First-principles data

1. CsRbAgSb (P21/m): DSH calculated maximum bandgap in the neighbourhood of the Fermi energy 2.136 eV, calculated ε(lowest unoccupied) − ε(highest occupied) 2.136 eV
2. ordered LiInS$_{0.5}$Te$_{1.5}$ (C2, #5), neutral S$_{\mathrm{Te}}$ (site 1 of 2), 32-atom cell: RS-DDH calculated maximum bandgap in the neighbourhood of the Fermi energy 2.436 eV, calculated ε(lowest unoccupied) − ε(highest occupied) 2.436 eV
3. Cu$_3$PS$_4$ (Pmn2$_1$, #31), Sb$_{\mathrm{S}}$ (site 1 of 3), 1 in 16: r2SCANh (remark: doubtful) calculated maximum bandgap in the neighbourhood of the Fermi energy 0.613 eV
4. Cu$_3$Sb$_4$Y$_3$ (I-43d, #220), P$_{\mathrm{Sb}}$, 1 in 16: HSE calculated maximum bandgap in the neighbourhood of the Fermi energy 0.650 eV, calculated ε(lowest unoccupied) − ε(highest occupied) 0.650 eV